* cubic InLi (No. 227): revPBE formation energy -0.25 eV atom⁻¹